r2SCAN+rVV10 predicts that Al2VTe4 (P-3m1) has a formation energy of -0.6 eV/atom.

r²SCAN gives KLiCe2O5 (I4/mcm) a formation energy of -3.0 eV/atom.

r2SCAN+rVV10 predicts that O3SbSc (R-3) has a formation energy of -2.6 eV/atom.

r2SCAN+rVV10 gives AlCs2In2 (Immm) a formation energy of -0.2 eV/atom.

HSEsol gives Ca7Cu16NiO32 (P2) a formation energy of -1.2 eV/atom.

r2SCAN+rVV10 gives Mg2Si5C5O4 (P3m1) a formation energy of -1.5 eV/atom.

r²SCAN gives HfLu3O12V4 (P21/m) a formation energy of -3.2 eV/atom.

r2SCAN+rVV10 predicts that AgInSTe (I212121) has a formation energy of -0.4 eV/atom.

r²SCAN predicts that B6In5O18Os (P321) has a formation energy of -2.2 eV/atom.

r²SCAN gives CuSiZr (Pnma) a formation energy of -0.7 eV/atom.

r²SCAN predicts that cesium hexafluorotantalate(V) (CsTaF6) (R-3) has a formation energy of -3.5 eV/atom.

r²SCAN gives Ba4Be4Ge19 (R3c) a formation energy of -0.3 eV/atom.